Calculations on Ca on Al's site next to Hf on Al's site in wurtzite AlN (P63mc) (charge +1, spin 1/2, about C1 symmetry, nucleus: Al with 4 N at 1.85 to 1.94 Å, 1.94 Å from the atom with the most spin) with r2SCAN on HSE06 geometries yield a quadrupole coupling eQVzz/h of ²⁷Al of 8.93 MHz and a net spin on the atom (in its Voronoi cell) of -0.002 electrons.